First-principles data

CuCr2O6 (No. 2) was studied in r²SCAN+U, where its mean Bader charge (Cu) equals 1.29 e, its mean Bader charge (Cr) equals 2.15 e and its mean Bader charge (O) equals -0.93 e.

NiHfCl6 (No. 163) was studied in r²SCAN+U+rVV10 shifted to the HSE06 gap, where its refractive index at 589 nm (across c) equals 1.95 and its refractive index at 589 nm (along c) equals 1.90.

Within r²SCAN+SOC, MgV2Pd9 (No. 123) is found to have a magnetic anisotropy constant of -0.098 MJ/m³ and a magnetic anisotropy energy of -0.054 meV per magnetic atom.

KIn2F8 (C2/m) was studied in r²SCAN, where its distance to the next valence band of its spin equals 0.03 eV and its distance to the valence top of the other spin equals 0.02 eV.

Within r²SCAN shifted to the HSE06 gap, Sr4AlRuO8 (No. 65) is found to have a refractive index at long wavelengths of 2.15, an electronic permittivity of 4.61, a refractive index at 589 nm of 2.31, a birefringence at long wavelengths of 0.092, a birefringence at 589 nm of 0.192 and an onset of direct absorption at 1 per μm of 2.73 eV.

Within r²SCAN, HfTi2As2 (No. 127) is found to have a colour CIELAB (L*) of 76, a colour CIELAB (a*) of 3, a colour CIELAB (b*) of 6 and a colour CIELAB (C*) of 6.

Within r²SCAN, Mo3B2 (No. 127) is found to have a mean Bader charge (Mo) of 0.62 e and a mean Bader charge (B) of -0.93 e.

Within r²SCAN, Zr2Co5AlB2 (No. 127) is found to have a volume of 11.5 Å³/atom.

Within r²SCAN, Sr3RhTiO7 (No. 107) is found to have a site moments (Rh) of 0.58 μB.

CaPdCuP2 (No. 119) was studied in r²SCAN, where its formation energy equals -0.81 eV/atom.

C10H21Br2N3 (No. 4) was studied in r²SCAN+rVV10 shifted to the HSE06 gap, where its refractive index at long wavelengths equals 1.64, its electronic permittivity equals 2.71, its refractive index at 589 nm equals 1.67, its birefringence at long wavelengths equals 0.069, its birefringence at 589 nm equals 0.074 and its Abbe number equals 42.

Within r²SCAN, Sr6TiIr2O12 (C2/m) is found to have a net spin moment (with spin-orbit coupling) of 1.20 μB per formula unit.